DFT (r2SCAN) run on HfNiGa (space group P-62m), under uniaxial strain of +1% in the [0001] direction (remark: doubtful: the k-mesh, or the interpolation on it, may be too coarse) finished: E_strain = 0.734 meV/atom, longitudinal stress in uniaxial tension (+) or compression (−) = 1.359 GPa
DFT (PBEsol) run on ordered SnS0.2Se0.6Te0.2 (space group I4mm), under uniaxial strain of -2% in the [001] direction finished: E_strain = 3.448 meV/atom, longitudinal stress in uniaxial tension (+) or compression (−) = -2.224 GPa